Simulation summary

| crystal | symmetry | system | theory | energy of formation [eV per atom] | experiment |
|---|---|---|---|---|---|
| Co2MnWO6 | R3, no. 146 | - | r²SCAN+U | -1.80 | - |
| Be2BC | R-3m, no. 166 | - | r²SCAN+rVV10 | -0.03 | - |
| NaV2F6 | P-31m, no. 162 | - | r²SCAN+rVV10 | -3.18 | - |
| Au3Zn | I4/mmm, no. 139 | - | r2SCAN | -0.13 | - |
| LiFe2TaO6 | Fdd2 | - | r²SCAN+U | -2.26 | - |
| Sr3LuNiO6 | R-3c, no. 167 | - | r2SCAN | -2.80 | - |
| BaTiN2 | P4/nmm, no. 129 | - | HSE06 | -1.38 | - |
| K2PbO2 | Cm | - | r2SCAN | -1.35 | - |
| VMnB4 | P-6m2, no. 187 | - | r2SCAN | -0.26 | - |
| EuOsB4 | Cmmm, no. 65 | - | r2SCAN | -0.44 | - |
| Sr2NiRuO6 | P4/mbm, no. 127 | - | r2SCAN | -2.00 | - |
| WMn3B4 | Cm, no. 8 | - | r2SCAN | -0.41 | - |
| Y(BH4)Br2 | Imm2, no. 44 | - | r²SCAN+rVV10 | -0.92 | - |
| Sr2InIrO6 double perovskite | - | - | r2SCAN | -2.08 | - |
| MnTaN2 | Cmcm, no. 63 | - | r2SCAN | -0.93 | - |
| Pb2MgF6 | I4/mmm, no. 139 | - | PBE0 | -2.82 | - |
| Pd(BF4)F | Cmcm, no. 63 | - | r2SCAN | -2.30 | - |
| LuAuS2 | R-3m, no. 166 | - | r2SCAN | -1.46 | - |
| Rb3NiO2(O2)2 | P-1, no. 2 | - | r²SCAN+U | -1.08 | - |
| Lu2N2(CN2)3 | P6/mmm, no. 191 | - | r²SCAN+D3 | -0.79 | - |
| SiNF | Pmn21, no. 31 | - | optB86b-vdW | -2.05 | - |
| BiCu2O4 | I41/a | - | r2SCAN | -0.94 | - |
| HoWN3 | C2/c, no. 15 | NM calculation | PBE | -1.01 | - |
| EuZr(BO3)2 | R-3, no. 148 | - | r2SCAN | -3.14 | - |
| arsenious oxide | Pc, no. 7 | - | r²SCAN+D4 | -1.29 | As2O3 (phase not stated): formation enthalpy -157 kcal/mol, or -1.362 eV/atom (298 K) |
| BaCaTi2O6 | I4mm, no. 107 | - | r2SCAN | -3.38 | - |
| VRh4Pt4 | I4/mmm | - | r2SCAN | -0.31 | - |
| LaAuGe | P63/mmc, no. 194 | - | PBE | -0.88 | - |
| La4Y7Mg7Cu2 | P4mm, no. 99 | NM calculation | r2SCAN | -0.10 | - |
| Mg2MnAs2 | P-3m1, no. 164 | - | r2SCAN | -0.57 | - |
| Ba3Al2Si3 | P-62m, no. 189 | - | PBE | -0.33 | - |
| TaOsSi | Pnma, no. 62 | - | PBE | -0.55 | - |